First-principles data

LAK on r2SCAN geometries run on amorphous In-Ga-O with In:Ga = 1:2, Ga atom (bonded to 5 O; 3.52 Å from the defect) at interstitial H (charge +1; as a hydroxyl; nearest metals Ga at 2.3 Å, In at 2.6 Å, In at 2.6 Å, Ga at 2.7 Å and Ga at 2.7 Å) (remark: such values missed their lab check; a learned potential made the glass) finished: nuclear quadrupole coupling constant C_Q of ⁷¹Ga = 14.2 MHz
r2SCAN run on amorphous Ga-Zn-O with Ga:Zn = 2:1, Ga atom (bonded to 5 O at 1.87 to 2.04 Å), defect-free, melt-quenched sample 5 (remark: such values missed their lab check; a learned potential made the glass) finished: nuclear quadrupole coupling constant C_Q of ⁷¹Ga = 15.9 MHz, η_Q = 0.37
r2SCAN run on amorphous Ga-Zn oxide (Ga:Zn = 5:1), Ga atom (bonded to 5 O; 3.49 Å from the defect) at an O vacancy with one H 2.1 Å away (charge -1; as H on metal; the missing O was bonded to 3 Ga; the metals nearest to the vacant site are Ga at 1.5 Å, Ga at 1.7 Å, Ga at 2.5 Å, Ga at 3.5 Å and Zn at 3.5 Å) (remark: such values missed their lab check; a learned potential made the glass; metals trap two of the electrons; the sign means little, as η is near 1) finished: nuclear quadrupole coupling constant C_Q of ⁷¹Ga = -11.2 MHz, η_Q = 0.94
HSE06 on r2SCAN geometries run on amorphous In-Ga-O with In:Ga = 1:5, Ga atom (with a share of the trapped electrons; neighbours O at 1.91, 1.99 and 2.03 Å; H at 1.72 Å; nearest metal In at 2.75 Å; 1.72 Å from the defect) at an O vacancy holding one H (charge -1; as H on metal; the missing O was bonded to 1 In and 2 Ga; nearest metals In at 1.9 Å, Ga at 2.0 Å, Ga at 2.8 Å, Ga at 3.5 Å and Ga at 3.6 Å) (remark: such values missed their lab check; a learned potential made the glass; it may ionize in a larger cell; metals trap two of the electrons, and in HSE06 such forms are almost never as stable as charge +1) finished: nuclear quadrupole coupling constant C_Q of ⁷¹Ga = 16.2 MHz, η_Q = 0.64
HSE06 on r2SCAN geometries run on amorphous In-Ga-Zn oxide (In:Ga:Zn = 1:4:1), Ga atom (with a share of the trapped electrons; neighbours O at 1.84, 1.92 and 2.01 Å; nearest metal In at 2.61 Å; 2.63 Å from the defect) at interstitial H (charge -1; as a hydroxyl; nearest metals Ga at 2.5 Å, Ga at 2.6 Å, In at 2.8 Å, Ga at 2.8 Å and Ga at 3.6 Å) (remark: such values missed their lab check; a learned potential made the glass; metals trap two of the electrons, and in HSE06 such forms are almost never as stable as charge +1) finished: nuclear quadrupole coupling constant C_Q of ⁷¹Ga = -25.1 MHz, η_Q = 0.67
HSE06 on r2SCAN geometries run on Ga2O3 in the amorphous phase, Ga atom (bonded to 5 O at 1.86 to 2.15 Å), defect-free, melt-quenched sample 6 (remark: such values missed their lab check; a learned potential made the glass) finished: nuclear quadrupole coupling constant C_Q of ⁷¹Ga = -21.3 MHz
r2SCAN run on amorphous In-Ga-O with In:Ga = 1:1, Ga atom (bonded to 4 O; 3.98 Å from the defect) (the lower in coupling of 2 such) at an O vacancy (charge 0; the missing O was bonded to 1 In and 2 Ga; nearest metals Ga at 1.5 Å, Ga at 1.7 Å, In at 2.3 Å, In at 3.5 Å and In at 3.6 Å) (remark: such values missed their lab check; a learned potential made the glass) finished: nuclear quadrupole coupling constant C_Q of ⁷¹Ga = -24.9 MHz, η_Q = 0.49
r2SCAN run on amorphous Ga-Zn-O with Ga:Zn = 1:2, Ga atom (bonded to 4 O; 3.75 Å from the defect) at an O vacancy holding one H (charge +1; as H on metal; the missing O was bonded to 4 Zn; nearest metals Zn at 1.7 Å, Zn at 1.9 Å, Zn at 2.1 Å, Zn at 2.4 Å and Zn at 3.4 Å) (remark: such values missed their lab check; a learned potential made the glass) finished: nuclear quadrupole coupling constant C_Q of ⁷¹Ga = 21.6 MHz, η_Q = 0.38
LAK on r2SCAN geometries run on amorphous In-Ga oxide (In:Ga = 3:1), Ga atom (bonded to 4 O; 3.68 Å from the defect) at an O vacancy holding two H (charge 0; as two H on metals; the missing O was bonded to 3 In and 1 Ga; nearest metals In at 2.1 Å, Ga at 2.2 Å, In at 2.3 Å, In at 2.4 Å and In at 3.3 Å) (remark: such values missed their lab check; a learned potential made the glass) finished: nuclear quadrupole coupling constant C_Q of ⁷¹Ga = -15.3 MHz
HSE06 on r2SCAN geometries run on amorphous InGaZnO_x (In/Ga/Zn molar ratio 2/3/1), Ga atom (bonded to 4 O at 1.82 to 1.87 Å), defect-free, melt-quenched sample 6 (remark: such values missed their lab check; a learned potential made the glass) finished: nuclear quadrupole coupling constant C_Q of ⁷¹Ga = 12.3 MHz
HSE06 on r2SCAN geometries run on amorphous InGaZnO_x (In/Ga/Zn molar ratio 1/3/2), Ga atom (bonded to 4 O; 3.66 Å from the defect) at an O vacancy (charge +2; the missing O was bonded to 2 Ga and 1 Zn; nearest metals Ga at 1.9 Å, Zn at 2.6 Å, Ga at 2.6 Å, Ga at 3.3 Å and Zn at 3.4 Å) (remark: such values missed their lab check; a learned potential made the glass) finished: nuclear quadrupole coupling constant C_Q of ⁷¹Ga = -24.0 MHz
HSE06 on r2SCAN geometries run on InGaZnO4 in the amorphous phase, Ga atom (bonded to 4 O; 3.89 Å from the defect) at an O vacancy holding one H (charge -1; as H on metal; the missing O was bonded to 3 In and 1 Zn; nearest metals In at 2.1 Å, In at 2.1 Å, In at 2.4 Å, Zn at 2.4 Å and Zn at 3.0 Å) (remark: such values missed their lab check; a learned potential made the glass; it may ionize in a larger cell; metals trap two of the electrons, and in HSE06 such forms are almost never as stable as charge +1) finished: nuclear quadrupole coupling constant C_Q of ⁷¹Ga = 11.0 MHz
HSE06 on r2SCAN geometries run on amorphous In-Ga oxide (In:Ga = 2:1), Ga atom (bonded to 4 O at 1.81 to 1.85 Å), defect-free, quenched sample 6 (remark: such values missed their lab check; a learned potential made the glass; the sign means little, as η is near 1) finished: nuclear quadrupole coupling constant C_Q of ⁷¹Ga = 12.6 MHz
r2SCAN run on amorphous InGaZnO_x (In/Ga/Zn molar ratio 3/1/1), Ga atom (bonded to 5 O; 3.23 Å from the defect) at an O vacancy with one H 4.0 Å away (charge -1; as H on metal; the missing O was bonded to 2 In and 2 Zn; the metals nearest to the vacant site are Ga at 1.6 Å, In at 1.6 Å, Zn at 2.1 Å, Ga at 3.2 Å and Zn at 3.4 Å) (remark: such values missed their lab check; a learned potential made the glass; it may ionize in a larger cell; metals trap two of the electrons, and in HSE06 such forms are almost never as stable as charge +1) finished: nuclear quadrupole coupling constant C_Q of ⁷¹Ga = -15.7 MHz, η_Q = 0.68
HSE06 on r2SCAN geometries run on amorphous InGaZnO_x (In/Ga/Zn molar ratio 5/1/3), Ga atom (bonded to 5 O at 1.84 to 1.99 Å), defect-free, melt-quenched sample 5 (remark: such values missed their lab check; a learned potential made the glass; the sign means little, as η is near 1) finished: nuclear quadrupole coupling constant C_Q of ⁷¹Ga = -11.2 MHz
HSE06 on r2SCAN geometries run on amorphous InGaZnO_x (In/Ga/Zn molar ratio 1/3/6), Ga atom (bonded to 4 O; to 5 O without the defect; 3.22 Å from the defect) at an O vacancy holding two H (charge +2; as one H on metal and a hydroxyl; the missing O was bonded to 1 Ga and 3 Zn; nearest metals Ga at 1.6 Å, Zn at 2.1 Å, Zn at 2.1 Å, Zn at 2.6 Å and In at 3.4 Å) (remark: such values missed their lab check; a learned potential made the glass) finished: nuclear quadrupole coupling constant C_Q of ⁷¹Ga = 26.8 MHz
r2SCAN run on amorphous In-Ga-Zn oxide (In:Ga:Zn = 1:2:1), Ga atom (bonded to 5 O; 3.97 Å from the defect) at interstitial H (charge +1; as a hydroxyl; nearest metals Ga at 2.4 Å, Ga at 2.4 Å, Zn at 2.6 Å, Zn at 2.7 Å and In at 2.8 Å) (remark: such values missed their lab check; a learned potential made the glass) finished: nuclear quadrupole coupling constant C_Q of ⁷¹Ga = 16.3 MHz, η_Q = 0.82
HSE06 on r2SCAN geometries run on amorphous Ga-Zn oxide (Ga:Zn = 1:5), Ga atom (bonded to 4 O; 3.85 Å from the defect) at interstitial H (charge +1; as a hydroxyl; nearest metals Zn at 2.4 Å, Zn at 2.4 Å, Zn at 2.5 Å, Zn at 2.5 Å and Zn at 2.7 Å) (remark: such values missed their lab check; a learned potential made the glass; the sign means little, as η is near 1) finished: nuclear quadrupole coupling constant C_Q of ⁷¹Ga = -12.9 MHz